Computed values

rhombohedral ordered Mg0.5Zn0.5Se [R3m, #160], +3% biaxial strain in the (0001) plane / GGA-PBEsol / lowest zone-center optical phonon frequency (negative if imaginary) 51.52 cm^-1 / mean phonon thermal conductivity κph at a temperature of 300 K 8.623 W/mK / in-plane (⊥ c) lattice thermal conductivity at 300 K 9.105 W/mK / κph ∥ c at 300 K 7.659 W/mK / direction-averaged lattice contribution to the thermal conductivity at 300 K with every element isotopically pure 8.984 W/mK
rhombohedral ordered AlP0.8As0.2 [R3m, #160] / TASK / CBM effective mass 0.32 m0
cubic SrSnF6 [Fm-3m, #225] / r²SCAN / average volume per atom 21.0 Å3/atom
tetragonal BiCuSeO [P4/nmm, #129] / r²SCAN / lowest zone-center optical phonon frequency (negative if imaginary) 39.81 cm^-1
tialite (Al2TiO5) / GGA-PBEsol / low-frequency dielectric constant 14.0
rhombohedral PtNi3 [R-3m, #166] / PBEsol+SOC / D(E) averaged from about 0.2 eV below to about 0.2 eV above EF 1.671 states/eV per atom / largest single-site spin moment (m_max) 0.701 μ_B / highest atom-resolved orbital moment mL in absolute value 0.064 μ_B
tetragonal AlRuAs [P4/nmm, #129] / LDA / formation energy from the elements -0.38 eV/atom
tetragonal ordered NaMgP0.5Sb0.5 [P4mm, #99] / M06 / calculated bandgap 2.53 eV